Computed values

Compound	Symmetry	System	Theory	Remark	Result
fluorine interstitial in a-InGaZnO4	-	charge -1, F as fluoride, bonded to Zn (2.01 Å), Zn (2.10 Å), In (2.27 Å)	r²SCAN	a learned potential made the glass	highest harmonic frequency from a partial Hessian of the defect atoms only 399 cm⁻¹; Bader partial charge on that fluorine -0.80 e
amorphous Nb2O5	-	reaction Nb-O + HBr → Nb-Br + H-O of one molecule with one Nb-O bond, at one 1.94 Å bond picked as typical, with the attacked Nb bonded to 7 O, and the leaving O to 2 Nb at an angle of 166° to the bond	r2SCAN+rVV10	barely checked against measurements; a learned potential made the glass; probably about 0.2 eV too low, to judge by coupled cluster on molecules; the search is unsure in glasses with a metal; the attacked bond doesn't fully break	transition-state energy relative to the gas-phase molecule and pristine glass 1.06 eV; energy barrier relative to the most stable pre-reaction complex at the bond 0.18 eV
α-quartz germania	-	Al–H defect pair (Al_Ge–H_i), minimum-energy configuration at every charge state	HSE	not checked against measurements	lowest principal elastic dipole moment at charge 0 (positive sign: defect expands the lattice) -0.4 eV; middle principal value of the elastic dipole tensor P_ij at q = 0 (positive = expands the crystal) 1.1 eV; largest principal value of the elastic dipole tensor in charge state 0 (positive for lattice expansion) 3.4 eV
amorphous multicomponent oxide with In, Ga and Zn cations in a mole ratio of 2:1:1	-	O atom (bonded to 2 In and 1 Ga at 1.81 to 2.18 Å), quenched, defect-free, sample ID 8	LAK on r2SCAN geometries	such values missed their lab check; a learned potential made the glass	¹⁷O quadrupole coupling constant (C_Q) 4.11 MHz
hafnium silicate	I4_1/amd, tetragonal	P–P defect pair (P_Si–P_Si), charge -1, spin 1/2, about C1 symmetry, nucleus: Hf with 8 O at 2.11 to 2.34 Å, 3.78 Å from the atom with the most spin	HSE	this charge is never the stable one; the isotropic part lacks core polarization	hafnium-177 hyperfine interaction tensor eigenvalue closest to zero 12.3 MHz; principal component of A(¹⁷⁷Hf) with the second-largest magnitude 12.4 MHz; ¹⁷⁷Hf A-tensor eigenvalue of largest magnitude 15.8 MHz
perovskite BaZrO3 with 1 Zr replaced by Ga and 1 O by F in a supercell of 8 formula units	-	lowest-energy configuration found, zero stress, space group P1, pseudocubic axes with a ≤ b ≤ c	LDA	not checked against measurements; functionals disagree on whether it's polar; the cell is polar, so this may be a frozen ferroelectric's response; its symmetry isn't settled; includes local shifts around the defects	point-charge polarization with formal ionic charges 1.5 μC/cm²
La/V-codoped HfO2 in the antipolar Pbca phase, 6.25 cation% La and 6.25 cation% V	-	zero external stress, random alloy modelled by one Hf28La2V2O64 SQS	HSE06 on r2SCAN+rVV10 geometries	not checked against measurements	HOMO energy relative to the polar Pca2_1 phase, anion-aligned 0.04 eV; ΔE_C relative to the polar Pca21 phase (aligned at the anions) -0.28 eV
CH3 adsorbed on Rh(111) precovered with 2.5 Me-amd per nm²	-	1.57 nm² cell, Me-amd: N,N'-dimethylacetamidinate	RPBE//rev-vdW-DF2	the same calculation in rev-vdW-DF2 missed its lab check on clean surfaces; the clean surface's cell may differ in width	coverage-induced change in adsorption energy from the clean surface (positive if weaker) 0.28 eV